First-principles data

When BiMnO3 (space group C2/c) is calculated with r2SCAN+rVV10, the average volume per atom is 12.0 Å3/atom.
When rhombohedral Al4C3 is calculated with derived from HSE06, and from the study of doping limits (r2SCAN, against HSE06's band edges), the energy difference between the n-type and p-type doping limits is 2.47 eV.
We ran HSE on BiLaSrBaO6 (space group P-1, No. 2) and found that its calculated electronic band gap is 3.68 eV.
We ran r²SCAN on a dilute Pb impurity in SnCoFe2 (space group F-43m, No. 216) and found that its Pb solution enthalpy is 1.30 eV, its ΔH_sol(Pb) at saturation is 1.30 eV and its volume change per Pb solute atom is 3.8 Å³.
We ran r2SCAN+U on VCo15Ba16O48 (space group P-1, No. 2) (remark: the magnetic order is undecided) and found that its maximum atomic magnetic moment μ_max is 1.42 μ_B, its volume magnetization μ_0M is 0.00 T and its energy advantage of parallel spin alignment over the best alternative arrangement is -1 meV per magnetic atom.
We ran r2SCAN+rVV10 on Lu4Ba3O9 (space group R32, No. 155) and found that its bulk modulus K is 121 GPa.
When AlHf3C2 MAX phase is calculated with r²SCAN, the ΔH_f is -0.90 eV per atom.
When SnTeS (space group P21/c) is calculated with DD-r2SCANH with spin-orbit coupling, the calculated electronic band gap is 1.84 eV.
We ran r2SCAN+rVV10, without spin-orbit coupling, over all directions on ordered ZnSiAs0.5P1.5 (space group C2, No. 5) and found that its CBM effective mass is 0.37 m_0.
When MnGaAl2 (space group I4/mmm) is calculated with r²SCAN, the magnetic moment is 0.00 μB per atom.
When In2Mg3S6 (space group R3, No. 146) is calculated with r²SCAN, the hydrogenic donor ionization energy E_D is 74.7 meV, the donor Bohr radius is 12.3 Å and the static permittivity ε_s in the screened Coulomb potential of a point charge is 8.0.
We ran HSE on SiS (space group Pnma) and found that its calculated electronic band gap is 0.00 eV.
We ran r²SCAN on a dilute Zn solute in AlB2-type NbB2 (space group P6/mmm) and found that its Zn solution enthalpy is 1.66 eV, its ΔH_sol(Zn) at saturation is 1.66 eV and its volume change per Zn solute atom is -0.7 Å³.
We ran r2SCAN+rVV10 on HgCuAgSiSe4 (space group I-4, No. 82) and found that its G-modulus is 18 GPa and its tensile modulus is 49 GPa.
We ran the study of a defect (r2SCAN, along one configuration coordinate) on Sb on Sn's site in SnS2 (space group Fd-3m) and found that its FWHM of the defect emission band at 300 K is 0.38 eV and its total Huang-Rhys (HR) factor of the defect centre is 14.1.
When the (110) surface of ZnAl2SiN4 (space group I-42m) is calculated with r²SCAN, the specific surface energy is 2.44 J/m².
When a dilute Cu impurity in Zr3N (space group R-3c, No. 167) is calculated with r²SCAN, the Cu solution enthalpy is 1.28 eV, the ΔH_sol(Cu) at saturation is 1.88 eV, the volume change per Cu solute atom is 14.0 Å³ and the ΔH_sol(saturation) − ΔH_sol(elemental reference) is 0.60 eV.
We ran r2SCAN+U on spinel CdFe2O4 (space group Fd-3m) and found that its density ρ is 5.75 g/cm^3 and its signed distance to the hull of all other phases (positive above) is 15 meV atom⁻¹. Experimentally, CdFe2O4 (Fd-3m) has a density of 5.898 g/cm³ (cubic spinel, ceramic, 298 K, X-ray density).
When a neutral As vacancy (V_As) in orpiment (As2S3) is calculated with r2SCAN+rVV10, the change in total cell magnetization due to one vacancy is 1 μ_B.
We ran r2SCAN+rVV10 on HgGaSbTe (space group Pmn21) and found that its G-modulus is 21 GPa and its tensile modulus is 54 GPa.
When a (102) slab of WYC2 (space group Pnma, No. 62) is calculated with r²SCAN, the specific surface energy is 1.92 J/m².
When ZrFe3 (space group P63/mmc) is calculated with r²SCAN, the elongation ratio of the Wulff shape is 1, the ECS flatness is 1, the proportion of the equilibrium particle surface occupied by the dominant facet type is 26 %, the weighted surface energy γ̄ (Wulff shape) is 2.351 J/m², the energy of formation of a 5 nm nanocrystal is 0.125 eV per atom and the sphericity of the equilibrium crystal shape is 0.98.
When Ba2SrSeO6 (space group Fm-3m) is calculated with r²SCAN, the calculated electronic band gap is 3.36 eV.
When the (0001) surface of PbMgO3 (space group R-3) (against: InP) is calculated with band alignment (HSE06, as a correction to r2SCAN) (remark: about 0.5 eV less on a face of like energy), the ΔE_c relative to InP (HSE06) is -0.43 eV and the limiting energy barrier from InP at the lowest-energy facet with the HSE06 hybrid functional is -0.43 eV.
When a (210) slab of MnP-type NiGe (spin-restricted) is calculated with r²SCAN, the E_vac − E_F is 4.97 eV.
We ran r²SCAN on RbCu4S3 (space group P4/mmm) and found that its average volume per atom is 18.0 Å3/atom.
We ran r²SCAN on Ag2SiP2 (space group I-42d, No. 122) and found that its density ρ is 5.53 g/cm^3, its signed distance to the hull of all other phases (positive above) is -15 meV atom⁻¹ and its cohesive energy of the solid is 3.55 eV per atom.
When BeZnSi2N4 (space group I-4, No. 82) is calculated with r²SCAN, the density ρ is 4.18 g/cm^3, the signed distance to the hull of all other phases (positive above) is 51 meV atom⁻¹ and the cohesive energy of the solid is 5.35 eV per atom.
When the (100) surface of Na3Sn4S8 (space group C2/m) is calculated with r²SCAN (remark: on (100), O next to Na and Sn, H to S), the energy of dissociatively adsorbed H2O with adjacent fragments, using the r²SCAN functional is 0.46 eV.
We ran HSE on TaPrO4 (space group I4_1/amd, No. 141) (remark: 4f levels left out) and found that its calculated electronic band gap is 6.12 eV.
When Ni4Mo4NbP4 (space group I4/m, No. 87) is calculated with r²SCAN (remark: +2.06 eV and +1.51 eV on other faces), the meta-GGA (r2SCAN) adsorption energy for *C is 1.55 eV.
When rock-salt BaTe (space group Fm-3m, No. 225) is calculated with r2SCAN+rVV10, the density ρ is 5.08 g/cm^3, the signed distance to the hull of all other phases (positive above) is -314 meV atom⁻¹ and the cohesive energy of the solid is 4.46 eV per atom. In experiments on it, the density is 5.13 g/cm³ (298 K) and the cohesive energy is 707 kJ/mol (heats of formation).